wurtz-stannite Cu2CdSnS4, Zn_Cd center, substituted fraction x = 1/4 by HSE06 → calculated highest occupied to lowest unoccupied eigenvalue gap 1.284 eV
Pb2HgS3 in C2/m, #12, (010) surface plane, slab thickness = 14.8 Å by LAK (remark: doubtful: it includes the strain energy of another functional's geometry) → surface energy per unit area 0.21 J/m^2
MgZn2N2 in P-3m1, (10-11) surface, 10.2 Å film by HSE06 → conduction band minimum below the vacuum level 2.98 eV
Ta2NbMoSe8 in P-6m2 by LDA → density of electronic states g(E) within roughly 0.4 eV on either side of the Fermi level 0.550 states/eV per atom
Mg3NbIr4 in P4/mmm, #123 by LDA → density of electronic states g(E) within roughly 0.4 eV on either side of the Fermi level 0.272 states/eV per atom
Nb3Se5 in P1, #1, V_Se⁰ center (site 7 of 10), Nb-rich case, periodic cell with 48 atoms by rev-vdW-DF2 (remark: doubtful: it includes the strain energy of another functional's geometry) → formation energy 1.69 eV
Ba2CuF6 in Cmce, #64, V_F⁰ center (3-fold site), calculated in a cell of 36 atoms by r²SCAN → mean outward displacement of first-shell atoms from the defect site -0.041 Å, maximum displacement of a host atom from its unrelaxed position 0.346 Å
ordered Hf0.5Zr0.5V2 in F-43m, #216, W_Hf center, substituted fraction x = 1/4 by r²SCAN → ΔE_sub -0.25 eV